Relaxed structures from a DFT study of interstitial K at the Frank partial of vacancy type in Si (Fd-3m)

They can include metastable forms and reference structures, such as a clean host or a free molecule. Learned potentials proposed many of the starting structures, and made any amorphous part.

The defect in the dipole's cell (KSi616, charge -1), relaxed in r2SCAN:
617
Lattice="21.269 -20.057 -2.2998 19.0102 20.057 1.6686 0 0 15.3992" pbc="T T T"
Si 34.018 -6.067 -0.572
Si 34.069 -3.681 -0.594
Si 29.586 -3.061 -0.603
Si 36.282 -2.789 -0.594
Si 36.243 -0.391 -0.575
Si 31.827 -7.051 -0.499
Si 22.996 -13.384 -0.353
Si 23.03 -11.031 -0.361
Si 29.714 -10.61 -0.443
Si 25.259 -10.16 -0.387
Si 25.302 -7.798 -0.391
Si 20.73 -7.305 -0.359
Si 27.495 -6.8 -0.418
Si 20.724 -4.997 -0.36
Si 27.538 -4.411 -0.428
Si 22.926 -4.226 -0.373
Si 18.6 -1.136 -0.379
Si 18.441 -17.277 -0.315
Si 20.712 -16.523 -0.33
Si 20.742 -14.173 -0.33
Si 16.163 -13.336 -0.286
Si 16.188 -10.97 -0.286
Si 18.471 -10.349 -0.323
Si 18.491 -8.029 -0.335
Si 14.019 -6.879 -0.29
Si 14.038 -4.546 -0.328
Si 16.344 -4.17 -0.346
Si 22.744 -1.946 -0.316
Si 24.841 -1.1 -0.286
Si 24.625 1.164 -0.25
Si 11.757 -9.708 -0.188
Si 11.729 -7.322 -0.158
Si 26.835 1.557 -0.21
Si 7.357 -6.047 -0.08
Si 7.395 -3.632 -0.036
Si 9.665 -2.885 -0.043
Si 0.586 0.394 0.039
Si 2.831 -0.381 0.054
Si 7.32 0.439 0.138
Si 9.553 -0.351 0.245
Si 29.865 0.631 1.11
Si 30.794 -3.772 1.297
Si 13.182 -1.371 1.275
Si 39.722 -0.379 1.319
Si 37.48 0.395 1.316
Si 30.476 3.018 1.323
Si 33.012 -2.882 1.352
Si 15.46 -1.141 1.429
Si 32.823 3.611 1.393
Si 32.892 6.047 1.426
Si 26.364 -13.272 1.541
Si 26.394 -10.903 1.529
Si 28.57 -9.901 1.483
Si 28.628 -7.523 1.496
Si 24.13 -7.135 1.535
Si 30.7 -6.253 1.469
Si 24.142 -4.796 1.538
Si 26.339 -3.829 1.504
Si 33.161 -0.512 1.506
Si 15.428 1.123 1.528
Si 28.54 7.382 1.482
Si 28.514 9.762 1.518
Si 21.862 -17.29 1.592
Si 24.119 -16.495 1.579
Si 17.321 -14.123 1.627
Si 24.137 -14.136 1.568
Si 19.597 -13.421 1.599
Si 19.624 -11.081 1.595
Si 21.878 -10.314 1.567
Si 15.111 -10.089 1.646
Si 21.901 -7.978 1.559
Si 15.11 -7.747 1.629
Si 17.399 -7.24 1.593
Si 17.422 -4.943 1.579
Si 19.64 -4.226 1.57
Si 12.968 -3.656 1.596
Si 19.614 -1.92 1.556
Si 26.154 -1.493 1.591
Si 21.757 -1.145 1.608
Si 17.532 1.949 1.594
Si 23.931 4.203 1.633
Si 26.23 4.607 1.621
Si 26.25 6.935 1.602
Si 21.778 8.046 1.645
Si 21.795 10.364 1.649
Si 24.075 10.99 1.614
Si 24.093 13.349 1.63
Si 12.838 -10.637 1.719
Si 27.618 0.461 1.675
Si 21.678 1.156 1.665
Si 23.814 1.933 1.738
Si 17.352 4.227 1.674
Si 12.771 4.419 1.738
Si 19.55 5.008 1.657
Si 19.541 7.315 1.671
Si 14.986 7.807 1.715
Si 15.018 10.166 1.722
Si 17.246 11.044 1.69
Si 17.28 13.396 1.695
Si 19.535 14.189 1.671
Si 19.569 16.539 1.683
Si 21.841 17.294 1.67
Si 8.412 -6.987 1.829
Si 10.658 -6.366 1.792
Si 10.664 -3.949 1.84
Si 12.798 6.796 1.755
Si 10.551 10.597 1.774
Si 3.98 -3.548 1.919
Si 6.25 -2.799 1.905
Si 10.691 3.144 1.935
Si 6.229 3.656 1.94
Si 6.239 6.047 1.914
Si 8.415 7.048 1.88
Si 6.201 -0.388 2.036
Si 3.965 0.407 1.991
Si 3.995 2.798 1.954
Si 10.566 0.678 2.224
Si 31.137 -0.487 2.655
Si 12.603 -0.123 3.14
Si 29.698 -4.553 3.22
Si 31.901 -7.081 3.319
Si 34.063 -6.076 3.297
Si 34.089 -3.683 3.283
Si 36.32 -2.795 3.266
Si 36.495 -0.409 3.295
Si 34.32 0.392 3.326
Si 34.039 2.801 3.3
Si 36.301 3.57 3.281
Si 29.615 4.043 3.345
Si 29.719 -10.602 3.405
Si 27.383 -6.972 3.416
Si 27.365 -4.654 3.426
Si 16.456 -1.903 3.374
Si 14.216 1.582 3.445
Si 29.616 6.44 3.39
Si 31.868 7.034 3.361
Si 18.448 -17.28 3.537
Si 20.714 -16.53 3.522
Si 20.734 -14.184 3.522
Si 22.984 -13.409 3.497
Si 23.001 -11.068 3.49
Si 18.49 -10.331 3.527
Si 25.221 -10.235 3.459
Si 18.506 -8.013 3.515
Si 25.218 -7.903 3.461
Si 20.746 -7.29 3.491
Si 20.743 -4.982 3.489
Si 14.038 -4.547 3.522
Si 16.344 -4.171 3.504
Si 22.948 -4.208 3.474
Si 22.815 -1.923 3.513
Si 18.597 -1.137 3.469
Si 24.937 -1.094 3.545
Si 18.531 1.162 3.524
Si 27.317 3.725 3.55
Si 25.164 7.792 3.534
Si 25.166 10.133 3.531
Si 27.44 10.686 3.462
Si 16.201 -13.304 3.561
Si 16.209 -10.945 3.564
Si 14.02 -6.88 3.56
K 28.659 -1.776 3.638
Si 24.891 1.169 3.647
Si 20.67 1.939 3.579
Si 13.968 3.867 3.638
Si 20.643 4.246 3.577
Si 16.155 4.821 3.608
Si 22.859 4.971 3.563
Si 16.151 7.148 3.631
Si 22.878 7.269 3.565
Si 18.377 7.999 3.601
Si 18.396 10.331 3.609
Si 20.649 11.104 3.58
Si 13.909 13.263 3.646
Si 20.68 13.442 3.59
Si 16.135 14.137 3.622
Si 22.957 14.147 3.563
Si 16.167 16.5 3.625
Si 18.422 17.301 3.611
Si 11.759 -9.708 3.661
Si 11.73 -7.322 3.692
Si 11.661 7.491 3.691
Si 11.699 9.877 3.685
Si 13.876 10.887 3.653
Si 7.356 -6.045 3.77
Si 7.393 -3.63 3.813
Si 9.663 -2.884 3.806
Si 27.18 1.42 3.772
Si 9.556 6.32 3.805
Si 2.829 -0.378 3.906
Si 0.585 0.392 3.892
Si 7.365 2.874 3.869
Si 9.545 3.891 3.854
Si 7.314 0.44 3.986
Si 9.548 -0.349 4.092
Si 31.05 0.507 4.841
Si 13.178 -1.37 5.121
Si 30.807 -4.023 5.229
Si 32.94 -2.869 5.182
Si 33.17 -0.434 5.199
Si 39.778 -0.381 5.213
Si 37.561 0.396 5.226
Si 30.667 2.972 5.22
Si 32.927 3.687 5.236
Si 28.579 -9.9 5.343
Si 28.624 -7.52 5.327
Si 30.778 -6.411 5.274
Si 15.455 -1.138 5.275
Si 32.942 6.097 5.269
Si 28.547 7.381 5.338
Si 21.867 -17.288 5.448
Si 24.123 -16.491 5.434
Si 24.141 -14.132 5.421
Si 26.369 -13.268 5.396
Si 19.623 -11.082 5.45
Si 26.396 -10.897 5.38
Si 21.874 -10.32 5.421
Si 21.89 -7.986 5.419
Si 17.401 -7.239 5.443
Si 24.114 -7.154 5.394
Si 17.425 -4.941 5.428
Si 24.114 -4.821 5.401
Si 19.645 -4.224 5.417
Si 26.3 -3.874 5.383
Si 12.967 -3.656 5.444
Si 19.634 -1.918 5.39
Si 21.784 -1.147 5.433
Si 15.42 1.126 5.375
Si 17.525 1.951 5.441
Si 26.259 6.925 5.449
Si 28.517 9.761 5.371
Si 17.326 -14.117 5.48
Si 19.6 -13.42 5.453
Si 15.113 -10.088 5.496
Si 15.111 -7.745 5.48
Si 26.073 -1.555 5.528
Si 21.722 1.154 5.489
Si 17.35 4.229 5.521
Si 23.941 4.196 5.484
Si 26.24 4.593 5.473
Si 19.548 5.011 5.504
Si 19.538 7.318 5.52
Si 21.775 8.048 5.493
Si 21.793 10.366 5.498
Si 17.243 11.045 5.54
Si 24.073 10.992 5.463
Si 17.277 13.398 5.546
Si 24.091 13.352 5.479
Si 19.533 14.191 5.521
Si 19.57 16.541 5.534
Si 21.841 17.296 5.521
Si 12.838 -10.637 5.569
Si 10.657 -6.365 5.641
Si 23.871 1.92 5.557
Si 12.766 4.421 5.587
Si 12.793 6.798 5.605
Si 14.982 7.808 5.564
Si 15.015 10.167 5.572
Si 10.583 10.589 5.624
Si 8.411 -6.987 5.678
Si 10.663 -3.948 5.689
Si 8.416 7.053 5.732
Si 3.979 -3.545 5.77
Si 6.25 -2.797 5.755
Si 27.71 0.193 5.815
Si 3.965 0.408 5.846
Si 3.995 2.8 5.806
Si 10.688 3.143 5.785
Si 6.23 3.658 5.792
Si 6.24 6.049 5.765
Si 6.2 -0.386 5.888
Si 10.561 0.678 6.072
Si 29.818 -0.606 6.618
Si 29.611 -3.119 7.044
Si 12.597 -0.126 6.988
Si 34.042 -6.068 7.144
Si 34.058 -3.669 7.108
Si 36.296 -2.797 7.108
Si 36.404 -0.402 7.126
Si 34.201 0.417 7.126
Si 36.319 3.577 7.138
Si 31.882 -7.125 7.204
Si 16.462 -1.901 7.213
Si 34.056 2.831 7.156
Si 29.639 4.013 7.173
Si 29.622 6.424 7.237
Si 31.872 7.033 7.207
Si 22.998 -13.385 7.349
Si 23.028 -11.034 7.341
Si 29.713 -10.615 7.266
Si 25.257 -10.165 7.308
Si 25.295 -7.806 7.305
Si 20.732 -7.3 7.347
Si 27.487 -6.806 7.258
Si 20.724 -4.993 7.345
Si 27.527 -4.42 7.268
Si 22.924 -4.222 7.332
Si 18.606 -1.137 7.303
Si 14.204 1.582 7.29
Si 27.44 10.686 7.312
Si 18.448 -17.276 7.393
Si 20.718 -16.522 7.376
Si 20.743 -14.172 7.374
Si 16.185 -13.319 7.411
Si 16.198 -10.957 7.415
Si 18.479 -10.341 7.379
Si 18.494 -8.023 7.368
Si 14.02 -6.879 7.409
Si 14.039 -4.546 7.37
Si 16.345 -4.169 7.352
Si 22.756 -1.94 7.376
Si 24.86 -1.107 7.444
Si 18.547 1.163 7.355
Si 20.689 1.938 7.401
Si 27.33 3.706 7.39
Si 20.643 4.245 7.42
Si 22.858 4.97 7.406
Si 22.879 7.268 7.409
Si 25.166 7.79 7.376
Si 18.373 8.001 7.448
Si 25.166 10.132 7.377
Si 20.647 11.107 7.427
Si 20.679 13.445 7.44
Si 22.955 14.151 7.411
Si 11.758 -9.708 7.51
Si 11.73 -7.321 7.541
Si 24.84 1.162 7.517
Si 13.964 3.868 7.486
Si 16.151 4.823 7.455
Si 16.148 7.15 7.479
Si 11.662 7.485 7.549
Si 18.394 10.333 7.459
Si 13.882 10.876 7.512
Si 13.922 13.248 7.519
Si 16.145 14.131 7.488
Si 16.181 16.493 7.488
Si 18.434 17.3 7.473
Si 7.356 -6.041 7.617
Si 11.701 9.871 7.553
Si 7.394 -3.627 7.662
Si 9.664 -2.883 7.656
Si 27.118 1.414 7.687
Si 7.365 2.873 7.721
Si 9.545 3.89 7.706
Si 9.555 6.318 7.657
Si 2.851 -0.38 7.775
Si 0.618 0.394 7.773
Si 7.313 0.439 7.841
Si 9.548 -0.348 7.945
Si 30.767 0.377 8.708
Si 30.739 -3.869 9.002
Si 32.926 -2.864 9.025
Si 13.184 -1.371 8.969
Si 32.995 -0.423 8.956
Si 30.626 2.92 9.047
Si 30.726 -6.315 9.083
Si 15.463 -1.139 9.118
Si 39.736 -0.381 9.055
Si 37.5 0.396 9.058
Si 32.895 3.664 9.084
Si 32.92 6.082 9.12
Si 26.369 -13.257 9.245
Si 26.398 -10.88 9.231
Si 28.578 -9.878 9.19
Si 28.619 -7.486 9.181
Si 24.13 -7.139 9.237
Si 24.132 -4.81 9.243
Si 26.325 -3.86 9.214
Si 19.6 -1.922 9.244
Si 15.418 1.125 9.21
Si 28.547 7.376 9.18
Si 28.517 9.76 9.218
Si 21.862 -17.287 9.301
Si 24.12 -16.489 9.285
Si 17.315 -14.124 9.331
Si 24.141 -14.126 9.272
Si 19.593 -13.423 9.302
Si 19.622 -11.084 9.299
Si 21.877 -10.316 9.27
Si 15.105 -10.094 9.347
Si 21.9 -7.983 9.264
Si 15.104 -7.75 9.33
Si 17.393 -7.243 9.295
Si 17.415 -4.946 9.28
Si 19.632 -4.228 9.272
Si 12.967 -3.656 9.294
Si 21.74 -1.15 9.292
Si 21.682 1.152 9.337
Si 17.52 1.95 9.267
Si 23.936 4.199 9.327
Si 26.24 4.591 9.306
Si 19.543 5.012 9.346
Si 26.256 6.925 9.291
Si 21.771 8.052 9.334
Si 21.791 10.369 9.343
Si 24.07 10.999 9.305
Si 24.091 13.356 9.325
Si 12.831 -10.641 9.419
Si 26.074 -1.57 9.366
Si 23.82 1.927 9.412
Si 17.347 4.229 9.365
Si 12.77 4.418 9.441
Si 19.535 7.318 9.364
Si 14.987 7.803 9.419
Si 15.021 10.161 9.429
Si 17.248 11.041 9.396
Si 17.286 13.393 9.406
Si 19.539 14.188 9.378
Si 19.575 16.537 9.393
Si 21.846 17.295 9.377
Si 8.41 -6.98 9.524
Si 10.658 -6.365 9.491
Si 10.664 -3.947 9.538
Si 12.797 6.794 9.462
Si 10.575 10.548 9.505
Si 3.983 -3.548 9.624
Si 6.253 -2.798 9.608
Si 10.691 3.143 9.636
Si 6.23 3.656 9.646
Si 6.239 6.046 9.62
Si 8.416 7.043 9.587
Si 6.207 -0.387 9.748
Si 27.685 0.142 9.657
Si 3.973 0.408 9.711
Si 3.996 2.799 9.66
Si 10.571 0.678 9.924
Si 29.726 -0.645 10.587
Si 12.61 -0.124 10.838
Si 29.603 -3.124 10.93
Si 36.312 -0.391 10.949
Si 34.068 0.406 10.936
Si 31.847 -7.031 11.024
Si 34.032 -6.044 10.987
Si 34.042 -3.644 10.967
Si 36.28 -2.787 10.956
Si 34.023 2.824 11.004
Si 36.296 3.568 10.987
Si 29.612 3.989 11.011
Si 29.713 -10.592 11.111
Si 27.487 -6.789 11.12
Si 27.521 -4.406 11.123
Si 16.451 -1.904 11.068
Si 14.225 1.579 11.142
Si 29.613 6.41 11.075
Si 31.861 7.028 11.057
Si 18.425 -17.279 11.243
Si 20.703 -16.526 11.225
Si 20.736 -14.175 11.224
Si 22.993 -13.384 11.199
Si 23.028 -11.032 11.191
Si 18.478 -10.342 11.228
Si 25.257 -10.159 11.161
Si 18.496 -8.024 11.216
Si 25.295 -7.798 11.157
Si 20.737 -7.301 11.193
Si 20.731 -4.995 11.191
Si 14.034 -4.548 11.221
Si 16.338 -4.172 11.203
Si 22.934 -4.219 11.178
Si 22.734 -1.941 11.221
Si 18.592 -1.137 11.164
Si 18.501 1.161 11.197
Si 20.631 1.941 11.232
Si 27.302 3.706 11.229
Si 22.843 4.981 11.243
Si 25.154 7.807 11.208
Si 25.161 10.144 11.218
Si 27.436 10.696 11.153
Si 16.178 -13.322 11.262
Si 16.195 -10.959 11.264
Si 14.016 -6.881 11.26
Si 24.833 -1.111 11.265
Si 13.971 3.861 11.338
Si 20.631 4.248 11.264
Si 16.158 4.815 11.307
Si 16.155 7.141 11.332
Si 22.87 7.278 11.252
Si 18.379 7.996 11.301
Si 18.399 10.328 11.313
Si 20.651 11.103 11.28
Si 20.684 13.441 11.295
Si 16.138 14.133 11.335
Si 22.96 14.147 11.265
Si 16.163 16.497 11.334
Si 18.421 17.3 11.32
Si 11.754 -9.71 11.361
Si 11.727 -7.324 11.391
Si 24.795 1.156 11.352
Si 11.671 7.476 11.41
Si 11.71 9.858 11.419
Si 13.882 10.88 11.363
Si 13.911 13.259 11.364
Si 7.358 -6.045 11.469
Si 7.396 -3.631 11.514
Si 9.666 -2.884 11.507
Si 27.066 1.416 11.494
Si 9.56 6.317 11.511
Si 2.826 -0.38 11.623
Si 0.578 0.393 11.619
Si 7.369 2.873 11.573
Si 9.549 3.889 11.558
Si 7.326 0.439 11.692
Si 9.557 -0.35 11.795
Si 30.702 0.399 12.612
Si 13.183 -1.37 12.823
Si 32.93 -0.417 12.839
Si 30.73 -3.857 12.89
Si 32.914 -2.859 12.9
Si 39.681 -0.378 12.898
Si 37.416 0.392 12.905
Si 30.596 2.938 12.906
Si 32.872 3.665 12.936
Si 28.578 -9.875 13.043
Si 28.622 -7.483 13.037
Si 30.723 -6.3 12.96
Si 15.461 -1.14 12.976
Si 32.91 6.082 12.971
Si 28.53 7.395 13.008
Si 21.863 -17.286 13.142
Si 24.12 -16.487 13.13
Si 24.142 -14.125 13.119
Si 26.369 -13.255 13.094
Si 19.62 -11.085 13.148
Si 26.399 -10.878 13.08
Si 21.876 -10.316 13.119
Si 21.901 -7.983 13.114
Si 17.393 -7.245 13.142
Si 24.131 -7.136 13.09
Si 17.416 -4.947 13.127
Si 24.134 -4.806 13.095
Si 19.633 -4.23 13.116
Si 26.325 -3.847 13.074
Si 12.967 -3.656 13.145
Si 19.603 -1.925 13.1
Si 21.744 -1.15 13.15
Si 15.429 1.124 13.075
Si 17.534 1.948 13.139
Si 26.202 4.638 13.119
Si 26.237 6.958 13.121
Si 28.509 9.771 13.056
Si 17.308 -14.127 13.182
Si 19.588 -13.424 13.152
Si 15.104 -10.096 13.196
Si 15.104 -7.752 13.179
Si 26.037 -1.555 13.189
Si 21.609 1.15 13.163
Si 23.722 1.943 13.204
Si 17.351 4.225 13.221
Si 23.909 4.211 13.165
Si 19.549 5.008 13.202
Si 19.541 7.314 13.219
Si 21.777 8.047 13.19
Si 21.795 10.364 13.197
Si 17.248 11.043 13.245
Si 24.075 10.99 13.16
Si 24.095 13.35 13.179
Si 19.536 14.189 13.226
Si 19.571 16.539 13.239
Si 21.842 17.294 13.225
Si 12.83 -10.645 13.27
Si 10.658 -6.366 13.341
Si 12.775 4.407 13.292
Si 12.805 6.781 13.315
Si 14.99 7.8 13.267
Si 15.022 10.159 13.277
Si 10.561 10.61 13.333
Si 17.281 13.396 13.254
Si 8.412 -6.988 13.377
Si 10.664 -3.949 13.39
Si 8.419 7.058 13.434
Si 3.982 -3.55 13.471
Si 6.252 -2.8 13.456
Si 27.598 0.191 13.468
Si 3.974 0.409 13.547
Si 3.999 2.802 13.507
Si 10.694 3.138 13.487
Si 6.233 3.662 13.493
Si 6.242 6.056 13.467
Si 6.207 -0.388 13.589
Si 10.57 0.676 13.776
Si 29.601 -0.585 14.449
Si 12.607 -0.125 14.692
Si 33.969 0.421 14.847
Si 36.281 3.566 14.842
Si 29.561 4.069 14.832
Si 16.457 -1.901 14.923
Si 33.998 2.829 14.86
Si 29.589 6.458 14.906
Si 31.852 7.023 14.911
Si 14.223 1.577 14.997
Si 27.252 3.802 15.04
Si 27.438 10.685 15.008
Si 18.535 1.163 15.071
Si 20.674 1.938 15.121
Si 20.64 4.245 15.123
Si 22.853 4.973 15.108
Si 22.877 7.271 15.111
Si 25.163 7.792 15.076
Si 25.165 10.133 15.077
Si 20.653 11.102 15.13
Si 20.684 13.44 15.141
Si 22.96 14.146 15.113
Si 13.973 3.859 15.191
Si 16.159 4.817 15.159
Si 16.156 7.144 15.182
Si 11.666 7.492 15.242
Si 18.38 7.996 15.152
Si 11.695 9.88 15.249
Si 18.4 10.328 15.161
Si 13.876 10.881 15.203
Si 13.899 13.257 15.207
Si 16.127 14.138 15.18
Si 16.159 16.505 15.179
Si 18.416 17.301 15.164
Si 7.368 2.873 15.419
Si 9.549 3.89 15.403
Si 9.56 6.32 15.355
